| Crystal | Space group | System | Functional | Result |
|---|---|---|---|---|
| Ba2STe | R-3m | -0.75% biaxial strain in the (0001) plane | DFT-PBEsol | lowest zone-centre optic mode frequency (negative when imaginary) 72.72 cm⁻¹ |
| ordered Ge₁.₅Si₁.₅N₄ | P6̄ | (0001) in-plane biaxial strain of +1% | DFT-PBE | low-frequency dielectric constant 9 |
| KAgVF6 | F-43m | - | PET-OMat-S (machine-learned potential) | cell volume per atom 18 Å^3/atom |
| HfNbCN | R3m | -1% axial strain in the [0001] direction | WC | D(E) averaged from about 0.2 eV below to about 0.2 eV above EF 0.338 states/eV per atom; ⟨vF⟩ 6.611 10⁵ m/s |